r2SCAN run on cubic LiSc2Cu in F-43m, cubic finished: avg. imaginary dielectric constant from band-to-band transitions (800–2500 nm) = 51.7, volume-normalized absorption cross-section of a small spherical particle in water, averaged over λ = 700–1350 nm = 3.5 μm² per μm³, volume-normalized absorption cross-section of a small spherical particle in water, averaged over λ = 400–700 nm = 21.4 μm² per μm³
r2SCAN run on cubic La8BiSe7 in Fm-3m, cubic finished: avg. imaginary dielectric constant from band-to-band transitions (800–2500 nm) = 12.6, volume-normalized absorption cross-section of a small spherical particle in water, averaged over λ = 700–1350 nm = 24.0 μm² per μm³, volume-normalized absorption cross-section of a small spherical particle in water, averaged over λ = 400–700 nm = 20.7 μm² per μm³
r2SCAN run on Y3Ge7 in Cmmm finished: avg. imaginary dielectric constant from band-to-band transitions (800–2500 nm) = 51.4, volume-normalized absorption cross-section of a small spherical particle in water, averaged over λ = 700–1350 nm = 3.4 μm² per μm³, volume-normalized absorption cross-section of a small spherical particle in water, averaged over λ = 400–700 nm = 11.6 μm² per μm³
r2SCAN run on orthorhombic RuIr3O8 in Immm, orthorhombic finished: avg. imaginary dielectric constant from band-to-band transitions (800–2500 nm) = 15.5, volume-normalized absorption cross-section of a small spherical particle in water, averaged over λ = 700–1350 nm = 14.3 μm² per μm³, volume-normalized absorption cross-section of a small spherical particle in water, averaged over λ = 400–700 nm = 17.3 μm² per μm³
r2SCAN run on MgBi2O in Pmna finished: avg. imaginary dielectric constant from band-to-band transitions (800–2500 nm) = 93.4, volume-normalized absorption cross-section of a small spherical particle in water, averaged over λ = 700–1350 nm = 1.0 μm² per μm³, volume-normalized absorption cross-section of a small spherical particle in water, averaged over λ = 400–700 nm = 4.7 μm² per μm³
r2SCAN run on tetragonal MgIn in I41/a, tetragonal finished: avg. imaginary dielectric constant from band-to-band transitions (800–2500 nm) = 54.8, volume-normalized absorption cross-section of a small spherical particle in water, averaged over λ = 700–1350 nm = 2.5 μm² per μm³, volume-normalized absorption cross-section of a small spherical particle in water, averaged over λ = 400–700 nm = 6.7 μm² per μm³
r2SCAN run on orthorhombic Cu2In3Sn in Fmm2, orthorhombic finished: avg. imaginary dielectric constant from band-to-band transitions (800–2500 nm) = 67.3, volume-normalized absorption cross-section of a small spherical particle in water, averaged over λ = 700–1350 nm = 1.9 μm² per μm³, volume-normalized absorption cross-section of a small spherical particle in water, averaged over λ = 400–700 nm = 6.8 μm² per μm³
r2SCAN run on cubic Sc2RuAl in Fm-3m, cubic finished: avg. imaginary dielectric constant from band-to-band transitions (800–2500 nm) = 22.9, volume-normalized absorption cross-section of a small spherical particle in water, averaged over λ = 700–1350 nm = 7.2 μm² per μm³, volume-normalized absorption cross-section of a small spherical particle in water, averaged over λ = 400–700 nm = 12.0 μm² per μm³
r2SCAN run on tetragonal HgIn in I41md, tetragonal finished: avg. imaginary dielectric constant from band-to-band transitions (800–2500 nm) = 48.0, volume-normalized absorption cross-section of a small spherical particle in water, averaged over λ = 700–1350 nm = 2.3 μm² per μm³, volume-normalized absorption cross-section of a small spherical particle in water, averaged over λ = 400–700 nm = 8.3 μm² per μm³
r2SCAN run on tetragonal Zr13Re2 in I4/m, tetragonal finished: avg. imaginary dielectric constant from band-to-band transitions (800–2500 nm) = 51.3, volume-normalized absorption cross-section of a small spherical particle in water, averaged over λ = 700–1350 nm = 4.9 μm² per μm³, volume-normalized absorption cross-section of a small spherical particle in water, averaged over λ = 400–700 nm = 12.9 μm² per μm³
r2SCAN+D4 run on hexagonal Sb2Te finished: avg. imaginary dielectric constant from band-to-band transitions (800–2500 nm) = 132.5
r2SCAN run on Sc4Si7 in Fmm2 finished: avg. imaginary dielectric constant from band-to-band transitions (800–2500 nm) = 46.1, volume-normalized absorption cross-section of a small spherical particle in water, averaged over λ = 700–1350 nm = 4.1 μm² per μm³, volume-normalized absorption cross-section of a small spherical particle in water, averaged over λ = 400–700 nm = 13.2 μm² per μm³